Formula & Space group & System & Functional & Remark & Result \\
\hline
rhombohedral lanthanum aluminate & - & Fe-for-Al substitution, total magnetic moment 3 μB for q = +2 and 2 μB for q = +1 & HSE06 & the spin is unsure; such values missed their lab check & lattice relaxation energy in charge state +2, starting from the relaxed structure of charge state +1 0.72 eV; Huang–Rhys factor S for relaxation in charge state +2 from the geometry of charge state +1 15; accepting-mode phonon energy ħΩ for charge state +2, along the +2/+1 configuration coordinate 35 meV; lattice relaxation energy in charge state +1, starting from the relaxed structure of charge state +2 0.76 eV; Huang–Rhys factor S for relaxation in charge state +1 from the geometry of charge state +2 16; accepting-mode phonon energy ħΩ for charge state +1, along the +2/+1 configuration coordinate 37 meV \\
hexagonal La2O3 & P-3m1 & C on O's site, net spin 1 μB at charge +1 and 2 μB at charge 0, in a metastable form at charge +1 & HISS & one charge is never the lowest (negative U); a lower electronic state was found; such values missed their lab check & lattice relaxation energy in charge state +1, starting from the relaxed structure of charge state 0 0.81 eV; Huang–Rhys factor S for relaxation in charge state +1 from the geometry of charge state 0 26; accepting-mode phonon energy ħΩ for charge state +1, along the +1/0 configuration coordinate 24 meV; lattice relaxation energy in charge state 0, starting from the relaxed structure of charge state +1 0.83 eV; Huang–Rhys factor S for relaxation in charge state 0 from the geometry of charge state +1 26; accepting-mode phonon energy ħΩ for charge state 0, along the +1/0 configuration coordinate 25 meV \\
alpha-alumina & - & H in an interstitial position next to a Ga-for-Al substitution, M_tot = 0 μ_B at q = +1, M_tot = 1 μ_B at q = 0, metastable state at q = 0 & HISS & one charge is never the lowest (negative U); such values missed their lab check & lattice relaxation energy in charge state +1, starting from the relaxed structure of charge state 0 2.09 eV; Huang–Rhys factor S for relaxation in charge state +1 from the geometry of charge state 0 35; accepting-mode phonon energy ħΩ for charge state +1, along the +1/0 configuration coordinate 55 meV; accepting-mode phonon energy ħΩ for charge state 0, along the +1/0 configuration coordinate 51 meV; free-to-bound emission linewidth at 0 K (hole capture in charge state 0) 0.78 eV \\
beta-gallium oxide & - & Ga vacancy next to a Zr-for-Ga substitution, Ga sites: CN = 4 to O, d_avg = 1.84 Å, and CN = 4 to O, d_avg = 1.84 Å, M = 1 μB (q = -1), 0 μB (q = -2), metastable at q = -1 & HISS & it has rearranged away from the named sites; one charge is never the lowest (negative U); such values missed their lab check & lattice relaxation energy in charge state -1, starting from the relaxed structure of charge state -2 1.43 eV; Huang–Rhys factor S for relaxation in charge state -1 from the geometry of charge state -2 36; accepting-mode phonon energy ħΩ for charge state -1, along the -1/-2 configuration coordinate 35 meV; lattice relaxation energy in charge state -2, starting from the relaxed structure of charge state -1 1.53 eV; Huang–Rhys factor S for relaxation in charge state -2 from the geometry of charge state -1 35; accepting-mode phonon energy ħΩ for charge state -2, along the -1/-2 configuration coordinate 39 meV \\
wurtzite gallium nitride & No. 186 & N vacancy next to a Fe-for-Ga substitution, total magnetic moment 4 μB for q = 0 and 3 μB for q = -1 & HISS & such values missed their lab check & lattice relaxation energy in charge state 0, starting from the relaxed structure of charge state -1 1.05 eV; Huang–Rhys factor S for relaxation in charge state 0 from the geometry of charge state -1 50; accepting-mode phonon energy ħΩ for charge state 0, along the 0/-1 configuration coordinate 19 meV; lattice relaxation energy in charge state -1, starting from the relaxed structure of charge state 0 1.02 eV; Huang–Rhys factor S for relaxation in charge state -1 from the geometry of charge state 0 35; accepting-mode phonon energy ħΩ for charge state -1, along the 0/-1 configuration coordinate 26 meV \\
C & Fd-3m & vanadium (V, which isn't a vacancy) on C's site, net spin 0 μB at charge +1 and 1 μB at charge 0 & HSE06 & such values missed their lab check & lattice relaxation energy in charge state +1, starting from the relaxed structure of charge state 0 0.34 eV; Huang–Rhys factor S for relaxation in charge state +1 from the geometry of charge state 0 7.6; accepting-mode phonon energy ħΩ for charge state +1, along the +1/0 configuration coordinate 45 meV; lattice relaxation energy in charge state 0, starting from the relaxed structure of charge state +1 0.78 eV; Huang–Rhys factor S for relaxation in charge state 0 from the geometry of charge state +1 23; accepting-mode phonon energy ħΩ for charge state 0, along the +1/0 configuration coordinate 34 meV \\
β-silicon carbide & - & F-for-C substitution, total magnetic moment 1 μB for q = +2 and 0 μB for q = +1 & HISS & such values missed their lab check & lattice relaxation energy in charge state +2, starting from the relaxed structure of charge state +1 1.19 eV; lattice relaxation energy in charge state +1, starting from the relaxed structure of charge state +2 0.61 eV \\
ceria (CeO2) & No. 225 & Sc-for-Ce substitution, total magnetic moment 2 μB for q = +1 and 1 μB for q = 0 & r2SCAN & the same atoms are lower as another defect; from an extrapolated curve; such values missed their lab check & lattice relaxation energy in charge state +1, starting from the relaxed structure of charge state 0 0.70 eV; Huang–Rhys factor S for relaxation in charge state +1 from the geometry of charge state 0 23 \\
zinc-blende cadmium telluride & - & Nb-for-Cd substitution, total magnetic moment 1 μB for q = +2 and 2 μB for q = +1 & HSE06 & such values missed their lab check & lattice relaxation energy in charge state +2, starting from the relaxed structure of charge state +1 0.26 eV; Huang–Rhys factor S for relaxation in charge state +2 from the geometry of charge state +1 18; accepting-mode phonon energy ħΩ for charge state +2, along the +2/+1 configuration coordinate 14 meV; lattice relaxation energy in charge state +1, starting from the relaxed structure of charge state +2 0.28 eV; Huang–Rhys factor S for relaxation in charge state +1 from the geometry of charge state +2 18; accepting-mode phonon energy ħΩ for charge state +1, along the +2/+1 configuration coordinate 15 meV \\
silicon-I & - & F in an interstitial position next to a substitutional Ge dopant, M_tot = 1 μ_B at q = 0, M_tot = 0 μ_B at q = -1, metastable state at q = -1 & r2SCAN & one charge is never the lowest (negative U); it has rearranged away from the named sites; the pair isn't bound at some charges; one charge would lose its carrier to a band; such values missed their lab check & lattice relaxation energy in charge state 0, starting from the relaxed structure of charge state -1 0.13 eV; Huang–Rhys factor S for relaxation in charge state 0 from the geometry of charge state -1 11; accepting-mode phonon energy ħΩ for charge state 0, along the 0/-1 configuration coordinate 11 meV; accepting-mode phonon energy ħΩ for charge state -1, along the 0/-1 configuration coordinate 12 meV; free-to-bound emission linewidth at 0 K (hole capture in charge state -1) 0.11 eV \\
hexagonal germanium dioxide & - & H in an interstitial position, total magnetic moment 1 μB for q = 0 and 0 μB for q = -1 & DD-r²SCAN & one charge is never the lowest (negative U); such values missed their lab check & lattice relaxation energy in charge state 0, starting from the relaxed structure of charge state -1 2.98 eV; lattice relaxation energy in charge state -1, starting from the relaxed structure of charge state 0 2.00 eV \\
beta-Si3N4 & P63/m & B on Si's site next to C on Si's site, net spin 1 μB at charge 0 and 0 μB at charge -1, in a metastable form at charge 0 & HISS & the pair isn't bound at some charges; such values missed their lab check & lattice relaxation energy in charge state 0, starting from the relaxed structure of charge state -1 0.91 eV; Huang–Rhys factor S for relaxation in charge state 0 from the geometry of charge state -1 12; accepting-mode phonon energy ħΩ for charge state 0, along the 0/-1 configuration coordinate 66 meV; lattice relaxation energy in charge state -1, starting from the relaxed structure of charge state 0 1.08 eV; Huang–Rhys factor S for relaxation in charge state -1 from the geometry of charge state 0 13; accepting-mode phonon energy ħΩ for charge state -1, along the 0/-1 configuration coordinate 77 meV \\
monoclinic HfO2 & P21/c & Nb on Hf's site next to Si on Hf's site, net spin 2 μB at charge -1 and 1 μB at charge -2, in a metastable form at charge -2 & HISS & from an extrapolated curve; such values missed their lab check & lattice relaxation energy in charge state -2, starting from the relaxed structure of charge state -1 0.82 eV; Huang–Rhys factor S for relaxation in charge state -2 from the geometry of charge state -1 23 \\
anatase titanium dioxide & - & Co-for-Ti substitution, total magnetic moment 4 μB for q = -1 and 3 μB for q = -2 & DD-r²SCAN & such values missed their lab check & lattice relaxation energy in charge state -1, starting from the relaxed structure of charge state -2 0.87 eV; Huang–Rhys factor S for relaxation in charge state -1 from the geometry of charge state -2 14; accepting-mode phonon energy ħΩ for charge state -1, along the -1/-2 configuration coordinate 55 meV; lattice relaxation energy in charge state -2, starting from the relaxed structure of charge state -1 0.84 eV; Huang–Rhys factor S for relaxation in charge state -2 from the geometry of charge state -1 14; accepting-mode phonon energy ħΩ for charge state -2, along the -1/-2 configuration coordinate 51 meV \\
h-boron nitride & - & B antisite on the N site, total magnetic moment 0 μB for q = 0 and 1 μB for q = -1 & DD-r²SCAN & such values missed their lab check & lattice relaxation energy in charge state 0, starting from the relaxed structure of charge state -1 0.42 eV; Huang–Rhys factor S for relaxation in charge state 0 from the geometry of charge state -1 7.6; accepting-mode phonon energy ħΩ for charge state 0, along the 0/-1 configuration coordinate 43 meV; lattice relaxation energy in charge state -1, starting from the relaxed structure of charge state 0 0.39 eV; Huang–Rhys factor S for relaxation in charge state -1 from the geometry of charge state 0 7.2; accepting-mode phonon energy ħΩ for charge state -1, along the 0/-1 configuration coordinate 40 meV \\
zinc-blende GaP & F-43m & Pd on Ga's site, net spin 3 μB at charge 0 and 2 μB at charge -1 & r2SCAN & the spin is unsure; such values missed their lab check & lattice relaxation energy in charge state 0, starting from the relaxed structure of charge state -1 0.17 eV; Huang–Rhys factor S for relaxation in charge state 0 from the geometry of charge state -1 10; accepting-mode phonon energy ħΩ for charge state 0, along the 0/-1 configuration coordinate 15 meV; lattice relaxation energy in charge state -1, starting from the relaxed structure of charge state 0 0.16 eV; Huang–Rhys factor S for relaxation in charge state -1 from the geometry of charge state 0 9.7; accepting-mode phonon energy ħΩ for charge state -1, along the 0/-1 configuration coordinate 15 meV \\
wurtzite aluminum nitride & No. 186 & Ir-for-Al substitution, M_tot = 2 μ_B at q = -2, M_tot = 1 μ_B at q = -3, metastable state at q = -3 & DD-r²SCAN & such values missed their lab check & lattice relaxation energy in charge state -2, starting from the relaxed structure of charge state -3 0.90 eV; Huang–Rhys factor S for relaxation in charge state -2 from the geometry of charge state -3 36; accepting-mode phonon energy ħΩ for charge state -2, along the -2/-3 configuration coordinate 21 meV; lattice relaxation energy in charge state -3, starting from the relaxed structure of charge state -2 0.80 eV; Huang–Rhys factor S for relaxation in charge state -3 from the geometry of charge state -2 29; accepting-mode phonon energy ħΩ for charge state -3, along the -2/-3 configuration coordinate 22 meV \\
HfZrO4 & Pc & interstitial N, net spin 0 μB at charge -1 and 1 μB at charge -2 & HSE06 & one charge is never the lowest (negative U); such values missed their lab check & lattice relaxation energy in charge state -1, starting from the relaxed structure of charge state -2 2.99 eV; Huang–Rhys factor S for relaxation in charge state -1 from the geometry of charge state -2 48; accepting-mode phonon energy ħΩ for charge state -1, along the -1/-2 configuration coordinate 61 meV; accepting-mode phonon energy ħΩ for charge state -2, along the -1/-2 configuration coordinate 44 meV \\
zinc-blende Ge0.5Si0.5 & - & Se-for-Ge substitution & DD-RSH-CAM & unreliable, as a larger cell changes the relaxation energy greatly & E_rel (e⁻ capture at q = +2) 0.08 eV \\
rock-salt magnesium oxide & - & Au-for-Mg substitution, total magnetic moment 1 μB for q = 0 and 0 μB for q = -1 & r2SCAN & such values missed their lab check & lattice relaxation energy in charge state 0, starting from the relaxed structure of charge state -1 1.23 eV; Huang–Rhys factor S for relaxation in charge state 0 from the geometry of charge state -1 20; accepting-mode phonon energy ħΩ for charge state 0, along the 0/-1 configuration coordinate 54 meV; lattice relaxation energy in charge state -1, starting from the relaxed structure of charge state 0 1.34 eV; Huang–Rhys factor S for relaxation in charge state -1 from the geometry of charge state 0 22; accepting-mode phonon energy ħΩ for charge state -1, along the 0/-1 configuration coordinate 54 meV \\
cubic yttrium oxide & No. 206 & Ni-for-Y substitution, Y site, CN = 6 (O), d_avg = 2.28 Å, M = 2 μB (q = -1), 1 μB (q = -2), metastable at q = -1 & HSE06 & such values missed their lab check & lattice relaxation energy in charge state -1, starting from the relaxed structure of charge state -2 1.55 eV; lattice relaxation energy in charge state -2, starting from the relaxed structure of charge state -1 1.68 eV \\
IGZO & No. 10 & F in an interstitial position next to a Li-for-Zn substitution, no cation disorder, net spin moment per supercell 1 μB in charge state -1 and 0 μB in charge state -2 & HISS & the pair isn't bound at some charges; such values missed their lab check & lattice relaxation energy in charge state -1, starting from the relaxed structure of charge state -2 1.36 eV; Huang–Rhys factor S for relaxation in charge state -1 from the geometry of charge state -2 42; accepting-mode phonon energy ħΩ for charge state -1, along the -1/-2 configuration coordinate 29 meV; lattice relaxation energy in charge state -2, starting from the relaxed structure of charge state -1 1.66 eV; Huang–Rhys factor S for relaxation in charge state -2 from the geometry of charge state -1 47; accepting-mode phonon energy ħΩ for charge state -2, along the -1/-2 configuration coordinate 33 meV \\